Simulation summary

[HSE06] Ce1 S6 Y3 (010) surface (P21/m), 3.9 Å thick: maximum site-projected spin moment = 0.987 μ_B
[GAM] Hf2WIrO8 (Cmmm) (remark: doubtful): maximum site-projected spin moment = 0.197 μ_B
[LDA] F12 Mn1 Ta2 (P-1), freestanding sheet, 1L: maximum site-projected spin moment = 4.570 μ_B
[SOGGA] NpAl4 (Imma), (100) surface, 8.8 Å film (remark: not the ground state): maximum site-projected spin moment = 3.895 μ_B
[BLYP] N3 Sr3 V1 (Cmcm), neutral v_N defect (site 1 of 2), supercell of 28 atoms (remark: doubtful: differences from other cells or methods may come from unequal k-meshes, smearings or other settings): maximum site-projected spin moment = 0.598 μ_B
[r2SCAN] O6 Sn1 V2 (11-20) surface (P-31m), 9.7 Å thick (remark: doubtful: the run may have ended in a false, metastable or unconverged electronic or spin state): maximum site-projected spin moment = 0.775 μ_B
[LDA] Ruddlesden–Popper Ca3Mn2O7 (Cmc21) (remark: not the ground state): maximum site-projected spin moment = 2.802 μ_B
[HSEsol] La2ZnCrO6 (R-3), (11-20) surface, 8.3 Å film: maximum site-projected spin moment = 1.747 μ_B
[mTASK] F6 Mn1 Pt1 (10-10) surface (R-3), 7.6 Å thick (remark: not the ground state): maximum site-projected spin moment = 4.575 μ_B
[HSEsol] double perovskite La2MnNiO6 (010) surface (P21/c), 8.1 Å thick: maximum site-projected spin moment = 2.796 μ_B
[HISS] Br4 O1 Rb1 V1 (C2), neutral Br_i defect, supercell of 28 atoms (remark: doubtful: differences from other cells or methods may come from unequal k-meshes, smearings or other settings): maximum site-projected spin moment = 0.785 μ_B
[r2SCAN] Bi2 Mn1 O6 Pd1 (R3), Fe_Mn defect, substituted fraction x = 1/4 (remark: not the ground state): maximum site-projected spin moment = 3.865 μ_B